According to PBEsol+U, Ca2HfTiO6 (space group I4/m) (+1.6% uniaxial strain along [100]) has a mean atomic volume of 12.2 Å^3/atom.
At the PBEsol level, CuCo2VZr2 (space group P21/m, monoclinic) shows a mean atomic volume of 14.2 Å^3/atom.
At the LDA level, Ti2NbCr3N6 (space group P3m1, trigonal) shows a magnetization M of 0.52 Bohr magnetons per atom.
According to SCAN+rVV10, Ti4CoCu (space group P4/mmm) (+0.5% biaxial strain in the (110) plane) has a magnetization M of 0.13 Bohr magnetons per atom.
According to PBEsol, Ag2SrS2 (space group P-3m1, trigonal) (remark: without LO-TO splitting) has a highest-frequency Γ mode without LO–TO splitting of 260 cm⁻¹.
At the MACE-MPA-0 (machine-learned potential) level, Zn3N2 (space group I4/mmm) shows a mean atomic volume of 12.0 Å^3/atom.
At the r2SCAN level, GaIrCa2O6 (space group C2/m, monoclinic) (+0.75% biaxial strain in the (010) plane) shows a unit-cell parameter a of 9.466 Å, a b-axis length of 5.383 Å, a unit-cell parameter c of 5.527 Å, a calculated density of 6.351 g/cm^3, a mean nearest-neighbour (NN) spacing of 2.044 Å and a shortest bond length from Ir to its first coordination sphere of 1.973 Å.
At the r2SCAN level, Nb2Ta2C5 (space group Cm, monoclinic) (+2.4% biaxial strain in the (001) plane) shows a unit-cell parameter a of 10.22 Å, a b-axis length of 4.486 Å, a unit-cell parameter c of 7.076 Å, a calculated density of 8.950 g/cm^3, a mean nearest-neighbour (NN) spacing of 2.153 Å and a shortest bond length from C to its first coordination sphere of 2.131 Å.
At the PBEsol level, CaZrIrAl (space group F-43m) (remark: without LO-TO splitting) shows a highest-frequency Γ mode without LO–TO splitting of 304 cm⁻¹.
At the r2SCAN+D3(BJ) level, La2PbI2 (space group R-3m) (+0.5% biaxial strain in the (001) plane) shows a computed VBM–CBM gap of 0.53 eV.
At the PBEsol level, Sn4AgCo15 (space group P4/mmm, tetragonal) shows an electronic DOS in a window of about ±0.4 eV centered on the Fermi energy of 1.521 states/eV per atom, a spin polarization around the Fermi energy of -69.83 %, a Voigt–Reuss–Hill shear modulus of 70.90 GPa, a Young's modulus (Voigt–Reuss–Hill average) of 189.9 GPa, a c11 of 253.1 GPa and a c12 of 170.3 GPa.
At the HSE06 level, Mg3PN3 (space group P63/mmc, hexagonal) (at 4.5 GPa) shows a computed VBM–CBM gap of 0.00 eV.